Simulation summary

With r2SCAN meta-GGA, we obtain for Y<sub>3</sub>Ni<sub>2</sub>Sn<sub>4</sub> (#12) a lightness in the CIE L*a*b* color space of 74, a CIELAB a* of -2, a color parameter b* of -1 and a colour coordinate C* (CIELAB) of 2.